We ran DFT (r2SCAN) on tetragonal tantalum silver aluminum germanide (TaAg2Al2Ge) (I4/mmm) and found that its volume is 16.9 A^3/atom.